First-principles data

Task: estimate the r2SCAN+rVV10 result for a substrate-free HfO₂ film 6 cation layers thick, cut parallel to the (1̄11) plane of the monoclinic P21/c crystal (bare, doped with 1 Ce for Hf per 44 Å² cell, dopants in the outermost cation layer) (remark: not checked against measurements).
Answer: solution energy (taking up fluorite CeO2 and giving off monoclinic HfO2) -0.202 eV per Ce and change in vacuum-level offset upon doping (face nearer the dopants minus far face) -0.50 eV

Q: What does harmonic transition-state theory on r2SCAN+rVV10//rev-vdW-DF2 give for the reaction MoCp2* → Mo(cyclo[CCHCHCHCH])(Cp)* + H* on Si-terminated Mo3Si(110) (remark: the same calculation in rev-vdW-DF2 missed its lab check on barriers)?
A: The log10(kf/s⁻¹) at 200 °C is 9.7, the log10(kf/s⁻¹) at 300 °C is 10.4, the log10(kf/s⁻¹) at 400 °C is 10.9 and the log10 of the site-normalized backward rate constant in s⁻¹ at unit coverages, 300 °C is 2.6.

Q: What does r2SCAN+rVV10//rev-vdW-DF2 give for *NiHCl → *NiCl + *H on the Al/Ni-terminated NiAl(110) facet (remark: this method puts whole depositions too far uphill)?
A: The ΔE of reaction with adsorbates at infinite separation is 0.13 eV.

Q: What does a collision-limit estimate on ωB97M(2)//PBE0-D3(BJ) give for the gas-phase reaction AlCl2(NiPr2) → AlCl2 + NiPr2 (remark: not checked against measurements)?
A: The log10 of an upper bound on the high-pressure rate constant in s⁻¹ at 200 °C is -22.5, the log10 of an upper bound on the high-pressure rate constant in s⁻¹ at 300 °C is -15.0 and the log10 of an upper bound on the high-pressure rate constant in s⁻¹ at 400 °C is -9.8.